Simulation summary

With r2SCAN meta-GGA, we obtain for an atomically thin sheet of Ga3TeSeS (+3% in-plane biaxial strain) a mean nearest-neighbour (NN) spacing of 2.457 Å, an out-of-plane distance between the outermost atoms of 5.094 Å, a shortest Te–X distance (X in the first shell) of 2.659 Å and a maximum distance from Te to its first-shell neighbors of 2.707 Å.